Simulation summary

harmonic transition-state theory on r2SCAN+rVV10//rev-vdW-DF2 predicts that the dissociation of adsorbed MoO2I2 into adsorbed MoO2I and I on CO-precovered Mo(321) (7.2 CO per nm²) (1.11 nm² cell) (remark: the same calculation in rev-vdW-DF2 missed its lab check on clean surfaces' barriers; the saddle has no imaginary mode on a rigid slab; the surface itself rearranges; the layer rearranges into a higher form than its reference, and a lower one may exist; may be too fast, as any rise to the separated fragments isn't counted) has a decadic logarithm of the reactive sticking coefficient at 300 °C in the absence of blocking by the layer of 0.0.
harmonic transition-state theory on optB88-vdW//rev-vdW-DF2 gives the reaction Ru(C2H5)Cp(CO)2* → Ru(C2H5)(CO)2* + (Cp)* on Ru(10-15) precovered with 8.9 CO per nm² (1.69 nm² cell) (remark: the same calculation in rev-vdW-DF2 missed its lab check on clean surfaces' barriers; the barrier may be far too high, as the path may not begin at the reactant's lowest pose; any barrier to entering the layer is left out; DFT didn't follow the whole path; may be too fast, as any rise to the separated fragments isn't counted) a decadic logarithm of the reactive sticking coefficient at 300 °C in the absence of blocking by the layer of -1.7.
harmonic transition-state theory on rev-vdW-DF2 predicts that the reaction RhCp(CO)2* → Rh(CO)2* + (Cp)* on Rh(211) precovered with 7.9 NH per nm² (1.78 nm² cell) (remark: this method missed its lab check on clean surfaces' barriers; may be too fast, as any rise to the separated fragments isn't counted) has a decadic logarithm of the reactive sticking coefficient at 300 °C in the absence of blocking by the layer of 0.0.